At the DFT (r2SCAN) level, an O atom (bonded to 1 Ga and 2 Zn; 3.03 Å from the defect) at an O vacancy (charge 0; the missing O was bonded to 1 In, 1 Ga and 2 Zn; nearest metals Zn at 1.8 Å, Ga at 1.9 Å, In at 2.0 Å, Zn at 2.5 Å and Zn at 3.7 Å) in a-InGaZnO4 model prepared by cooling at 270 K/ps (remark: not checked against measurements; a learned potential made the glass; with the core hole its sign may differ) shows a ΔE_B(O 1s, initial state) with respect to the pristine-film O average of -0.27 eV and an O 1s binding energy shift without final-state effects, relative to the same atom in the absence of the defect of 0.26 eV.